Relaxed structures from a DFT study of these cases:
- a layer of atomic H on the TiN(100) surface; 9.8 H atoms/nm²
- subsurface interstitial H under the TiN(100) surface
- inward diffusion of H at the TiN(100) surface
- outward diffusion of H at the TiN(100) surface
- the transition state for diffusion of H into the TiN(100) surface

They can include metastable forms, forms that only their symmetry keeps from distorting, and reference structures, such as a clean host or a free molecule. Many lattices were held, and may come from another functional. Learned potentials proposed many of the starting structures, and made any amorphous part.

A slab (7 H, 48 N and 48 Ti atoms), relaxed in rev-vdW-DF2 with the first 32 atoms held:
103
Lattice="8.4645 0 0 0 8.4645 0 0 0 24.1" pbc="T T F"
N 0 0 5.5
Ti 2.116 0 5.5
N 4.232 0 5.5
Ti 6.348 0 5.5
Ti 0 2.116 5.5
N 2.116 2.116 5.5
Ti 4.232 2.116 5.5
N 6.348 2.116 5.5
N 0 4.232 5.5
Ti 2.116 4.232 5.5
N 4.232 4.232 5.5
Ti 6.348 4.232 5.5
Ti 0 6.348 5.5
N 2.116 6.348 5.5
Ti 4.232 6.348 5.5
N 6.348 6.348 5.5
Ti 0 0 7.616
N 2.116 0 7.616
Ti 4.232 0 7.616
N 6.348 0 7.616
N 0 2.116 7.616
Ti 2.116 2.116 7.616
N 4.232 2.116 7.616
Ti 6.348 2.116 7.616
Ti 0 4.232 7.616
N 2.116 4.232 7.616
Ti 4.232 4.232 7.616
N 6.348 4.232 7.616
N 0 6.348 7.616
Ti 2.116 6.348 7.616
N 4.232 6.348 7.616
Ti 6.348 6.348 7.616
N 0 0.001 9.728
Ti 2.115 0 9.728
N 4.233 0.001 9.73
Ti 6.35 0.002 9.733
Ti 0.004 2.12 9.736
N 2.116 2.115 9.735
Ti 4.229 2.123 9.733
N 6.349 2.116 9.728
Ti 2.117 4.233 9.728
N 4.233 4.232 9.747
Ti 6.348 4.231 9.728
N 8.463 4.232 9.734
Ti 0.007 6.345 9.733
N 2.116 6.349 9.748
Ti 4.226 6.342 9.729
N 6.349 6.349 9.73
N 2.115 0.003 11.819
N 6.35 0.001 11.821
N 0 2.116 11.83
N 4.234 2.117 11.826
Ti 6.344 2.116 11.848
N 6.352 4.231 11.819
N 4.233 6.349 11.825
N 0 6.35 11.826
Ti 0 8.46 11.848
Ti 2.12 2.123 11.862
Ti 0.007 4.237 11.861
N 2.115 4.231 11.85
Ti 4.232 4.236 11.894
Ti 2.119 6.348 11.894
Ti 6.345 6.348 11.852
Ti 4.232 8.461 11.852
Ti 2.102 0.034 13.929
Ti 6.361 0.012 13.921
Ti 4.244 2.069 13.946
Ti 6.384 4.218 13.929
Ti 4.28 6.397 13.942
Ti 8.417 6.36 13.946
N 2.118 2.116 13.99
N 6.347 2.115 13.963
Ti 8.453 2.106 13.955
N 0.001 4.234 13.989
Ti 2.07 4.186 13.977
N 4.232 4.234 14
N 2.118 6.347 14.001
N 6.347 6.351 13.967
N 4.234 8.463 13.967
N 8.463 8.463 13.963
Ti 4.317 4.238 15.959
Ti 2.12 6.432 15.961
N 2.111 0.003 16.07
N 6.35 0.002 16.114
Ti 2.132 2.013 16.145
N 4.241 2.115 16.063
N 8.457 2.109 16.079
N 6.351 4.228 16.07
N 2.157 4.277 16.125
N 4.226 6.342 16.071
N 8.462 6.358 16.063
Ti 6.344 2.087 16.197
Ti 8.363 4.251 16.15
Ti 6.339 6.381 16.19
Ti 4.264 8.456 16.191
Ti 8.434 8.461 16.197
H 1.925 3.992 17.136
H 2.202 2.436 17.849
H 6.231 2.253 17.914
H 0.296 4.324 17.854
H 6.248 6.163 17.903
H 0.137 8.354 17.914
H 4.041 8.366 17.903

A slab (7 H, 48 N and 48 Ti atoms), relaxed in rev-vdW-DF2 with the first 32 atoms held:
103
Lattice="8.4645 0 0 0 8.4645 0 0 0 24.1" pbc="T T F"
N 0 0 5.5
Ti 2.116 0 5.5
N 4.232 0 5.5
Ti 6.348 0 5.5
Ti 0 2.116 5.5
N 2.116 2.116 5.5
Ti 4.232 2.116 5.5
N 6.348 2.116 5.5
N 0 4.232 5.5
Ti 2.116 4.232 5.5
N 4.232 4.232 5.5
Ti 6.348 4.232 5.5
Ti 0 6.348 5.5
N 2.116 6.348 5.5
Ti 4.232 6.348 5.5
N 6.348 6.348 5.5
Ti 0 0 7.616
N 2.116 0 7.616
Ti 4.232 0 7.616
N 6.348 0 7.616
N 0 2.116 7.616
Ti 2.116 2.116 7.616
N 4.232 2.116 7.616
Ti 6.348 2.116 7.616
Ti 0 4.232 7.616
N 2.116 4.232 7.616
Ti 4.232 4.232 7.616
N 6.348 4.232 7.616
N 0 6.348 7.616
Ti 2.116 6.348 7.616
N 4.232 6.348 7.616
Ti 6.348 6.348 7.616
N 0.001 0.001 9.741
N 4.231 0.001 9.741
N 2.116 2.116 9.739
Ti 4.234 2.116 9.738
N 6.348 2.116 9.73
Ti 8.463 2.116 9.738
N 0.001 4.231 9.741
Ti 2.116 4.234 9.738
N 4.231 4.231 9.741
Ti 6.348 4.235 9.739
N 2.116 6.348 9.73
Ti 4.235 6.348 9.738
N 6.348 6.348 9.714
Ti 8.462 6.348 9.738
Ti 2.116 8.463 9.738
Ti 6.348 8.462 9.738
N -0.001 2.116 11.837
N 4.233 2.116 11.837
N 2.116 4.233 11.837
N 6.349 4.235 11.827
N 4.235 6.349 11.827
Ti 6.348 6.349 11.814
N 8.462 6.348 11.827
N 2.116 8.464 11.837
N 6.349 8.462 11.827
Ti 0.004 0.004 11.871
Ti 4.229 0.004 11.871
Ti 2.116 2.116 11.879
Ti 6.349 2.116 11.854
Ti 0.004 4.229 11.871
Ti 4.229 4.229 11.871
Ti 2.116 6.349 11.854
Ti 6.349 4.249 13.948
Ti 4.248 6.348 13.949
Ti 8.449 6.348 13.949
Ti 6.349 8.45 13.95
N 0 0 14.025
N 4.233 0 14.025
N 2.116 2.116 13.987
Ti 4.234 2.116 13.969
N 6.349 2.117 13.961
Ti 8.464 2.116 13.969
N 0 4.232 14.025
Ti 2.116 4.233 13.969
N 4.232 4.232 14.025
N 2.116 6.348 13.961
N 6.348 6.349 13.969
Ti 2.116 8.463 13.969
N 6.349 0.041 15.968
N 6.349 4.194 15.964
N 0.039 6.348 15.965
N 4.192 6.348 15.967
N 4.242 2.115 16.099
N 8.455 2.115 16.099
N 2.117 4.242 16.099
Ti 4.293 4.293 16.104
Ti 8.404 4.293 16.105
Ti 4.294 8.403 16.104
Ti 8.404 8.403 16.105
N 2.117 8.454 16.099
Ti 2.116 2.115 16.191
Ti 6.349 2.118 16.156
Ti 2.116 6.348 16.156
Ti 6.349 6.347 16.61
H 5.266 5.263 17.686
H 7.433 5.264 17.685
H 5.265 7.431 17.685
H 7.434 7.432 17.685
H 2.116 2.116 17.931
H 6.352 2.146 17.898
H 2.09 6.348 17.899

A slab (7 H, 48 N and 48 Ti atoms), relaxed in rev-vdW-DF2 with the first 32 atoms held:
103
Lattice="8.4645 0 0 0 8.4645 0 0 0 24.1" pbc="T T F"
N 0 0 5.5
Ti 2.116 0 5.5
N 4.232 0 5.5
Ti 6.348 0 5.5
Ti 0 2.116 5.5
N 2.116 2.116 5.5
Ti 4.232 2.116 5.5
N 6.348 2.116 5.5
N 0 4.232 5.5
Ti 2.116 4.232 5.5
N 4.232 4.232 5.5
Ti 6.348 4.232 5.5
Ti 0 6.348 5.5
N 2.116 6.348 5.5
Ti 4.232 6.348 5.5
N 6.348 6.348 5.5
Ti 0 0 7.616
N 2.116 0 7.616
Ti 4.232 0 7.616
N 6.348 0 7.616
N 0 2.116 7.616
Ti 2.116 2.116 7.616
N 4.232 2.116 7.616
Ti 6.348 2.116 7.616
Ti 0 4.232 7.616
N 2.116 4.232 7.616
Ti 4.232 4.232 7.616
N 6.348 4.232 7.616
N 0 6.348 7.616
Ti 2.116 6.348 7.616
N 4.232 6.348 7.616
Ti 6.348 6.348 7.616
N 0 0 9.736
Ti 2.115 0 9.721
N 4.232 0 9.737
Ti 6.35 0 9.721
Ti 0 2.114 9.723
N 2.116 2.117 9.738
Ti 4.232 2.117 9.721
N 6.349 2.116 9.738
N 0 4.232 9.723
Ti 2.118 4.232 9.723
N 4.232 4.232 9.736
Ti 6.346 4.232 9.723
N 2.116 6.348 9.738
Ti 4.232 6.348 9.721
N 6.349 6.348 9.738
Ti 0 6.351 9.723
N 2.115 0 11.813
N 6.349 0 11.813
N 0 2.117 11.814
N 4.232 2.117 11.813
Ti 0 4.232 11.838
N 2.116 4.233 11.814
N 6.349 4.232 11.814
N 0 6.348 11.814
N 4.232 6.348 11.813
Ti 0 0 11.867
Ti 4.232 0 11.872
Ti 2.119 2.114 11.864
Ti 6.346 2.113 11.864
Ti 4.232 4.232 11.867
Ti 2.119 6.352 11.864
Ti 6.346 6.351 11.864
Ti 2.12 0 13.921
Ti 6.344 0 13.921
Ti 4.232 2.113 13.92
Ti 0 2.159 13.919
Ti 2.073 4.233 13.919
Ti 6.392 4.232 13.919
Ti 0 6.306 13.92
Ti 4.232 6.352 13.92
N 0 0 13.963
N 4.232 0 13.963
N 2.115 2.117 13.969
N 6.349 2.117 13.969
N 0 4.232 13.959
N 4.232 4.232 13.963
N 2.115 6.348 13.969
N 6.349 6.348 13.969
Ti 0 0 15.95
Ti 2.115 2.119 15.939
Ti 6.349 2.118 15.939
Ti 4.232 4.232 15.949
Ti 2.115 6.347 15.939
Ti 6.35 6.346 15.938
Ti 4.232 0 15.961
N 2.113 0 16.099
N 6.351 0 16.099
N 0 2.107 16.083
N 4.232 2.119 16.094
N 2.125 4.233 16.083
N 6.339 4.233 16.083
N 4.232 6.346 16.094
N 0 6.357 16.083
Ti 0 4.233 16.159
H 0 4.236 17.945
H 3.882 0.148 18.315
H 0.008 0.381 18.318
H 4.611 4.187 18.318
H 3.853 4.264 18.317
H 8.46 8.084 18.317
H 4.585 8.319 18.315

A slab (7 H, 48 N and 48 Ti atoms), relaxed in rev-vdW-DF2 with the first 32 atoms held:
103
Lattice="8.4645 0 0 0 8.4645 0 0 0 24.1" pbc="T T F"
N 0 0 5.5
Ti 2.116 0 5.5
N 4.232 0 5.5
Ti 6.348 0 5.5
Ti 0 2.116 5.5
N 2.116 2.116 5.5
Ti 4.232 2.116 5.5
N 6.348 2.116 5.5
N 0 4.232 5.5
Ti 2.116 4.232 5.5
N 4.232 4.232 5.5
Ti 6.348 4.232 5.5
Ti 0 6.348 5.5
N 2.116 6.348 5.5
Ti 4.232 6.348 5.5
N 6.348 6.348 5.5
Ti 0 0 7.616
N 2.116 0 7.616
Ti 4.232 0 7.616
N 6.348 0 7.616
N 0 2.116 7.616
Ti 2.116 2.116 7.616
N 4.232 2.116 7.616
Ti 6.348 2.116 7.616
Ti 0 4.232 7.616
N 2.116 4.232 7.616
Ti 4.232 4.232 7.616
N 6.348 4.232 7.616
N 0 6.348 7.616
Ti 2.116 6.348 7.616
N 4.232 6.348 7.616
Ti 6.348 6.348 7.616
N 0.001 0 9.728
N 4.232 0 9.723
Ti 0.002 2.12 9.73
N 2.115 2.115 9.731
Ti 4.231 2.123 9.726
N 6.349 2.116 9.741
N 0 4.233 9.733
Ti 2.113 4.238 9.728
N 4.233 4.233 9.741
Ti 6.352 4.235 9.726
Ti 0.006 6.345 9.726
N 2.116 6.35 9.744
Ti 4.227 6.343 9.722
N 6.348 6.349 9.73
Ti 2.111 8.46 9.724
Ti 6.355 8.462 9.728
N 2.117 0.003 11.815
Ti 4.243 0.01 11.839
N 6.351 0 11.814
Ti 8.458 0.008 11.849
N 0 2.116 11.819
N 4.233 2.116 11.812
N 2.114 4.234 11.845
N 6.351 4.232 11.815
N 4.235 6.35 11.813
N 0.001 6.35 11.845
Ti 2.126 2.123 11.855
Ti 6.339 2.112 11.863
Ti 4.238 4.224 11.878
Ti 8.463 4.225 11.868
Ti 2.123 6.35 11.889
Ti 6.348 6.351 11.853
Ti 2.102 0.023 13.922
N 4.235 0.004 13.941
Ti 0.043 2.11 13.917
Ti 4.185 2.073 13.908
Ti 6.382 4.278 13.916
Ti 4.251 6.394 13.917
Ti 6.363 8.42 13.912
N 2.116 2.122 13.976
N 6.342 2.112 13.97
Ti 2.063 4.211 13.961
N 4.23 4.231 13.978
N 8.459 4.234 13.984
N 6.348 6.35 13.967
N 2.119 6.353 13.989
Ti 8.437 6.354 13.971
N 8.463 8.462 13.968
Ti 6.311 2.087 15.939
Ti 4.309 4.203 15.931
Ti 2.212 6.453 15.946
N 2.131 0.012 16.076
N 6.351 0.01 16.07
Ti 8.433 0.1 16.127
Ti 2.175 2.03 16.13
N 4.249 2.128 16.07
N 8.448 2.112 16.1
Ti 8.337 4.124 16.095
N 6.335 4.208 16.085
N 2.154 4.289 16.124
N 0.038 6.348 16.111
N 4.232 6.347 16.098
Ti 6.246 6.385 16.119
Ti 4.272 0.041 16.155
H 1.928 4.027 17.132
H 8.274 6.36 17.144
H 2.225 2.43 17.846
H 0.168 4.333 17.829
H 6.53 6.28 17.842
H 4.264 0.066 17.897
H 0.065 8.311 17.859

A slab (7 H, 48 N and 48 Ti atoms), relaxed in rev-vdW-DF2 with the first 32 atoms held:
103
Lattice="8.4645 0 0 0 8.4645 0 0 0 24.1" pbc="T T F"
N 0 0 5.5
Ti 2.116 0 5.5
N 4.232 0 5.5
Ti 6.348 0 5.5
Ti 0 2.116 5.5
N 2.116 2.116 5.5
Ti 4.232 2.116 5.5
N 6.348 2.116 5.5
N 0 4.232 5.5
Ti 2.116 4.232 5.5
N 4.232 4.232 5.5
Ti 6.348 4.232 5.5
Ti 0 6.348 5.5
N 2.116 6.348 5.5
Ti 4.232 6.348 5.5
N 6.348 6.348 5.5
Ti 0 0 7.616
N 2.116 0 7.616
Ti 4.232 0 7.616
N 6.348 0 7.616
N 0 2.116 7.616
Ti 2.116 2.116 7.616
N 4.232 2.116 7.616
Ti 6.348 2.116 7.616
Ti 0 4.232 7.616
N 2.116 4.232 7.616
Ti 4.232 4.232 7.616
N 6.348 4.232 7.616
N 0 6.348 7.616
Ti 2.116 6.348 7.616
N 4.232 6.348 7.616
Ti 6.348 6.348 7.616
N 0 0 9.727
Ti 2.111 0.003 9.725
N 4.232 0 9.723
Ti 6.354 0.007 9.725
Ti 0.002 2.12 9.728
N 2.116 2.114 9.735
Ti 4.231 2.122 9.723
N 6.349 2.115 9.742
Ti 2.113 4.229 9.729
N 4.232 4.233 9.741
Ti 6.35 4.225 9.724
N 8.463 4.233 9.733
Ti 0.007 6.345 9.729
N 2.116 6.349 9.742
Ti 4.225 6.342 9.723
N 6.349 6.349 9.725
N 2.115 0.001 11.813
N 6.348 0 11.813
N 0 2.115 11.846
N 4.231 2.116 11.813
N 2.114 4.232 11.844
N 6.35 4.232 11.813
N 0 6.35 11.815
N 4.232 6.349 11.81
Ti 6.339 6.348 11.841
Ti 4.236 8.462 11.839
Ti 8.458 8.463 11.849
Ti 2.118 2.123 11.865
Ti 6.342 2.113 11.876
Ti 0.003 4.234 11.868
Ti 4.233 4.237 11.879
Ti 2.126 6.347 11.875
Ti 2.1 0.026 13.918
Ti 4.206 2.069 13.916
Ti 6.385 4.266 13.915
N 6.343 6.35 13.949
Ti 4.265 6.392 13.907
Ti 8.428 6.357 13.912
Ti 6.366 8.43 13.912
N 4.237 8.461 13.94
N 8.463 0.005 13.968
Ti 0.043 2.11 13.968
N 2.122 2.111 13.981
N 6.349 2.113 13.982
Ti 2.065 4.19 13.956
N 4.229 4.235 13.978
N 8.46 4.233 13.982
N 2.118 6.344 13.983
Ti 6.273 2.085 15.944
Ti 4.302 4.269 15.932
Ti 2.152 6.422 15.946
N 6.344 0.003 16.077
Ti 2.256 1.986 16.086
N 4.252 2.121 16.088
N 8.445 2.126 16.107
N 6.328 4.22 16.077
N 2.144 4.274 16.139
Ti 8.326 4.356 16.09
N 4.213 6.34 16.07
N 8.464 6.362 16.105
Ti 8.416 8.375 16.131
N 2.122 8.45 16.067
Ti 6.295 6.376 16.168
Ti 4.272 8.424 16.153
H 0.201 2.157 17.136
H 1.899 3.946 17.123
H 2.03 2.334 17.813
H 0.113 4.103 17.825
H 4.184 0.007 17.892
H 8.43 0.183 17.861
H 6.206 6.193 17.894

A slab (7 H, 48 N and 48 Ti atoms), relaxed in rev-vdW-DF2 with the first 32 atoms held:
103
Lattice="8.4645 0 0 0 8.4645 0 0 0 24.1" pbc="T T F"
N 0 0 5.5
Ti 2.116 0 5.5
N 4.232 0 5.5
Ti 6.348 0 5.5
Ti 0 2.116 5.5
N 2.116 2.116 5.5
Ti 4.232 2.116 5.5
N 6.348 2.116 5.5
N 0 4.232 5.5
Ti 2.116 4.232 5.5
N 4.232 4.232 5.5
Ti 6.348 4.232 5.5
Ti 0 6.348 5.5
N 2.116 6.348 5.5
Ti 4.232 6.348 5.5
N 6.348 6.348 5.5
Ti 0 0 7.616
N 2.116 0 7.616
Ti 4.232 0 7.616
N 6.348 0 7.616
N 0 2.116 7.616
Ti 2.116 2.116 7.616
N 4.232 2.116 7.616
Ti 6.348 2.116 7.616
Ti 0 4.232 7.616
N 2.116 4.232 7.616
Ti 4.232 4.232 7.616
N 6.348 4.232 7.616
N 0 6.348 7.616
Ti 2.116 6.348 7.616
N 4.232 6.348 7.616
Ti 6.348 6.348 7.616
Ti 2.114 0.006 9.738
N 4.234 0 9.732
Ti 6.351 0.009 9.729
N 8.463 0 9.734
Ti 0.004 2.119 9.738
N 2.115 2.115 9.717
Ti 4.229 2.118 9.736
N 6.35 2.116 9.74
N -0.001 4.234 9.735
Ti 2.113 4.225 9.742
N 4.232 4.234 9.743
Ti 6.35 4.226 9.722
Ti 0.006 6.348 9.726
N 2.116 6.345 9.736
Ti 4.225 6.348 9.722
N 6.349 6.351 9.728
N 2.115 0.003 11.808
N 6.347 0.006 11.818
N 0.002 2.119 11.848
Ti 2.121 2.116 11.829
N 4.227 2.117 11.823
N 2.113 4.226 11.845
N 6.349 4.235 11.816
N 0.001 6.351 11.815
N 4.231 6.35 11.809
Ti 6.339 6.352 11.849
Ti 4.236 0.003 11.855
Ti 8.458 0.004 11.861
Ti 6.342 2.118 11.879
Ti 0 4.237 11.866
Ti 4.232 4.237 11.878
Ti 2.125 6.34 11.867
Ti 2.087 0.037 13.89
Ti 4.168 2.106 13.922
Ti 2.075 4.154 13.948
Ti 6.378 4.28 13.925
Ti 4.275 6.367 13.907
Ti 8.421 6.356 13.917
Ti 6.374 8.438 13.915
N 8.461 0.015 14.003
Ti 0.056 2.144 13.968
N 2.111 2.103 14.018
N 6.338 2.12 13.982
N 4.226 4.235 13.976
N 8.461 4.246 13.975
N 2.12 6.334 13.967
N 6.346 6.362 13.956
N 4.237 8.463 13.982
Ti 6.268 2.087 15.925
Ti 4.292 4.262 15.936
Ti 2.156 6.375 15.912
N 2.129 8.357 15.903
N 4.252 2.155 16.046
Ti 4.237 8.443 16.036
N 6.353 0.038 16.113
N 8.449 2.132 16.094
N 6.326 4.235 16.084
Ti 8.344 4.382 16.075
N 4.21 6.346 16.087
N 0.008 6.375 16.122
Ti 0.028 8.422 16.08
N 2.122 4.256 16.163
Ti 6.296 6.417 16.163
Ti 2.271 1.794 16.523
H 0.038 2.5 17.09
H 2.025 3.893 17.163
H 0.892 0.638 17.642
H 3.347 0.731 17.635
H 8.46 4.003 17.821
H 6.209 6.393 17.913
H 2.278 2.592 18.086

A slab (7 H, 48 N and 48 Ti atoms), relaxed in rev-vdW-DF2 with the first 32 atoms held:
103
Lattice="8.4645 0 0 0 8.4645 0 0 0 24.1" pbc="T T F"
N 0 0 5.5
Ti 2.116 0 5.5
N 4.232 0 5.5
Ti 6.348 0 5.5
Ti 0 2.116 5.5
N 2.116 2.116 5.5
Ti 4.232 2.116 5.5
N 6.348 2.116 5.5
N 0 4.232 5.5
Ti 2.116 4.232 5.5
N 4.232 4.232 5.5
Ti 6.348 4.232 5.5
Ti 0 6.348 5.5
N 2.116 6.348 5.5
Ti 4.232 6.348 5.5
N 6.348 6.348 5.5
Ti 0 0 7.616
N 2.116 0 7.616
Ti 4.232 0 7.616
N 6.348 0 7.616
N 0 2.116 7.616
Ti 2.116 2.116 7.616
N 4.232 2.116 7.616
Ti 6.348 2.116 7.616
Ti 0 4.232 7.616
N 2.116 4.232 7.616
Ti 4.232 4.232 7.616
N 6.348 4.232 7.616
N 0 6.348 7.616
Ti 2.116 6.348 7.616
N 4.232 6.348 7.616
Ti 6.348 6.348 7.616
N 0 0 9.722
N 4.232 0 9.725
Ti 6.349 0.001 9.724
N 2.115 2.116 9.741
Ti 4.234 2.118 9.725
N 6.349 2.116 9.743
Ti 8.463 2.115 9.724
N 0 4.232 9.725
Ti 2.118 4.234 9.725
N 4.232 4.232 9.74
Ti 6.346 4.231 9.725
Ti 0.001 6.349 9.724
N 2.115 6.349 9.743
Ti 4.231 6.346 9.725
N 6.349 6.349 9.741
Ti 2.115 8.463 9.724
Ti 0 0 11.837
Ti 4.232 0 11.848
N 6.35 0.001 11.818
N 4.233 2.116 11.819
N 8.464 2.114 11.818
Ti 0 4.232 11.848
N 2.116 4.233 11.819
N 6.348 4.231 11.819
N 0.001 6.35 11.819
N 4.231 6.348 11.819
N 2.114 8.464 11.818
Ti 2.12 2.12 11.871
Ti 6.344 2.12 11.866
Ti 4.232 4.232 11.872
Ti 2.12 6.345 11.866
Ti 6.344 6.344 11.871
Ti 2.106 0.014 13.935
Ti 0.014 2.106 13.935
Ti 4.219 2.058 13.929
Ti 2.058 4.219 13.929
Ti 6.406 4.245 13.929
Ti 4.245 6.406 13.929
Ti 8.45 6.358 13.935
Ti 6.358 8.45 13.935
N 0 0 13.955
N 4.232 0 13.962
N 2.117 2.117 13.974
N 6.347 2.117 13.984
N 0 4.232 13.962
N 4.232 4.232 13.975
N 2.117 6.347 13.985
N 6.347 6.347 13.974
Ti 4.232 4.232 15.923
Ti 2.118 2.119 15.996
Ti 6.348 2.115 15.966
Ti 2.116 6.348 15.966
Ti 6.345 6.346 15.996
Ti 4.231 -0.001 16.143
N 6.352 0.004 16.064
N 4.239 2.129 16.079
N 8.459 2.112 16.064
N 2.129 4.239 16.079
N 6.335 4.225 16.079
Ti 8.463 4.232 16.143
N 4.225 6.335 16.079
N 0.004 6.352 16.064
N 2.112 8.46 16.064
Ti 0 0 16.152
H 4.234 0 17.911
H 8.463 -0.001 17.905
H 0.002 4.232 17.911
H 2.386 1.843 18.208
H 1.842 2.386 18.209
H 6.623 6.082 18.208
H 6.076 6.622 18.208

A slab (7 H, 48 N and 48 Ti atoms), relaxed in rev-vdW-DF2 with the first 32 atoms held:
103
Lattice="8.4645 0 0 0 8.4645 0 0 0 24.1" pbc="T T F"
N 0 0 5.5
Ti 2.116 0 5.5
N 4.232 0 5.5
Ti 6.348 0 5.5
Ti 0 2.116 5.5
N 2.116 2.116 5.5
Ti 4.232 2.116 5.5
N 6.348 2.116 5.5
N 0 4.232 5.5
Ti 2.116 4.232 5.5
N 4.232 4.232 5.5
Ti 6.348 4.232 5.5
Ti 0 6.348 5.5
N 2.116 6.348 5.5
Ti 4.232 6.348 5.5
N 6.348 6.348 5.5
Ti 0 0 7.616
N 2.116 0 7.616
Ti 4.232 0 7.616
N 6.348 0 7.616
N 0 2.116 7.616
Ti 2.116 2.116 7.616
N 4.232 2.116 7.616
Ti 6.348 2.116 7.616
Ti 0 4.232 7.616
N 2.116 4.232 7.616
Ti 4.232 4.232 7.616
N 6.348 4.232 7.616
N 0 6.348 7.616
Ti 2.116 6.348 7.616
N 4.232 6.348 7.616
Ti 6.348 6.348 7.616
N 0 0 9.728
Ti 2.111 0 9.72
N 4.232 0.001 9.724
Ti 6.352 0.003 9.721
Ti 0.005 2.116 9.727
N 2.117 2.115 9.733
Ti 4.228 2.118 9.721
N 6.349 2.116 9.74
Ti 2.113 4.233 9.721
N 4.232 4.232 9.737
Ti 6.35 4.229 9.718
N 8.463 4.232 9.729
Ti 0.005 6.349 9.728
N 2.116 6.349 9.741
Ti 4.227 6.346 9.723
N 6.348 6.349 9.738
N 2.113 0.002 11.833
N 6.348 0 11.805
N 0.001 2.115 11.841
N 4.232 2.116 11.808
N 2.114 4.231 11.831
N 6.35 4.232 11.803
N 0 6.349 11.811
N 4.231 6.349 11.804
Ti 4.241 8.454 11.847
Ti 2.117 2.123 11.867
Ti 6.343 2.119 11.867
Ti 4.239 4.243 11.869
Ti 8.46 4.235 11.862
Ti 2.122 6.344 11.878
Ti 6.341 6.344 11.858
Ti 8.453 8.461 11.858
Ti 2.103 0.036 13.945
Ti 6.354 0.009 13.896
Ti 4.204 2.068 13.906
Ti 2.072 4.198 13.939
Ti 6.384 4.218 13.897
Ti 0.01 6.353 13.906
Ti 4.209 6.396 13.896
N 8.463 0.001 13.965
Ti 0.047 2.107 13.958
N 2.122 2.117 13.955
N 6.352 2.113 13.967
N 4.235 4.237 13.957
N 8.461 4.227 13.966
N 2.114 6.347 13.973
N 6.337 6.345 13.953
N 4.227 8.463 13.95
Ti 6.279 2.115 15.934
Ti 4.316 4.266 15.911
Ti 2.157 6.347 15.931
Ti 6.305 6.34 15.93
Ti 2.285 2.122 16.03
N 4.263 2.127 16.084
N 8.437 2.12 16.115
N 6.325 4.234 16.101
Ti 8.313 4.34 16.066
N 4.23 6.328 16.071
N 8.452 6.346 16.089
Ti 8.324 8.347 16.067
Ti 4.336 8.408 16.108
N 6.341 8.455 16.095
N 2.152 4.253 16.183
N 2.124 8.45 16.15
H 0.259 2.081 17.127
H 1.955 0.177 17.175
H 1.801 4.057 17.17
H 0.083 0.051 17.829
H 2.027 2.138 17.801
H 0.115 4.188 17.832
H 4.189 8.363 17.869

A slab (7 H, 48 N and 48 Ti atoms), relaxed in rev-vdW-DF2 with the first 32 atoms held:
103
Lattice="8.4645 0 0 0 8.4645 0 0 0 24.1" pbc="T T F"
N 0 0 5.5
Ti 2.116 0 5.5
N 4.232 0 5.5
Ti 6.348 0 5.5
Ti 0 2.116 5.5
N 2.116 2.116 5.5
Ti 4.232 2.116 5.5
N 6.348 2.116 5.5
N 0 4.232 5.5
Ti 2.116 4.232 5.5
N 4.232 4.232 5.5
Ti 6.348 4.232 5.5
Ti 0 6.348 5.5
N 2.116 6.348 5.5
Ti 4.232 6.348 5.5
N 6.348 6.348 5.5
Ti 0 0 7.616
N 2.116 0 7.616
Ti 4.232 0 7.616
N 6.348 0 7.616
N 0 2.116 7.616
Ti 2.116 2.116 7.616
N 4.232 2.116 7.616
Ti 6.348 2.116 7.616
Ti 0 4.232 7.616
N 2.116 4.232 7.616
Ti 4.232 4.232 7.616
N 6.348 4.232 7.616
N 0 6.348 7.616
Ti 2.116 6.348 7.616
N 4.232 6.348 7.616
Ti 6.348 6.348 7.616
N 0.001 0.001 9.726
Ti 2.111 0.003 9.726
N 4.231 0.001 9.721
Ti 6.353 0.004 9.725
Ti 0.003 2.121 9.728
N 2.117 2.115 9.736
Ti 4.229 2.121 9.726
N 6.348 2.116 9.744
N 0 4.232 9.731
Ti 2.111 4.229 9.728
N 4.232 4.231 9.727
Ti 6.352 4.229 9.729
Ti 0.004 6.345 9.728
N 2.116 6.349 9.744
Ti 4.228 6.344 9.725
N 6.348 6.349 9.741
N 2.116 0.002 11.814
N 6.348 0.002 11.809
N 0.002 2.117 11.845
N 4.23 2.116 11.813
N 2.115 4.23 11.845
N 6.347 4.232 11.815
N 0 6.35 11.815
N 4.231 6.348 11.809
Ti 4.244 8.452 11.839
Ti 2.116 2.116 11.858
Ti 6.344 2.11 11.876
Ti 4.237 4.244 11.855
Ti 8.457 4.24 11.87
Ti 2.122 6.352 11.876
Ti 6.341 6.356 11.866
Ti 8.452 8.459 11.855
Ti 2.113 0.028 13.918
Ti 6.356 0.016 13.907
Ti 4.204 2.119 13.918
Ti 6.347 4.221 13.911
Ti 0.011 6.35 13.911
Ti 4.216 6.341 13.907
N 4.238 8.458 13.934
N 0 0.005 13.963
Ti 0.048 2.123 13.971
N 2.123 2.109 13.98
N 6.351 2.116 13.985
Ti 2.109 4.184 13.971
N 4.226 4.232 13.963
N 8.461 4.235 13.976
N 2.116 6.345 13.985
N 6.342 6.355 13.972
Ti 6.276 2.079 15.961
Ti 2.153 6.42 15.961
Ti 6.31 6.386 15.957
N 6.346 0.001 16.055
Ti 2.253 1.979 16.091
N 4.247 2.102 16.081
N 8.437 2.12 16.113
N 6.334 4.24 16.098
N 2.112 4.26 16.113
Ti 4.322 4.286 16.113
Ti 8.332 4.364 16.076
N 4.23 6.35 16.056
N 8.456 6.362 16.098
N 2.13 8.449 16.081
Ti 4.281 8.415 16.136
Ti 8.411 8.374 16.113
H 0.252 2.205 17.129
H 2.028 3.979 17.129
H 1.951 2.282 17.806
H 0.06 4.171 17.827
H 8.358 0.096 17.859
H 4.136 4.337 17.859
H 4.345 8.354 17.883
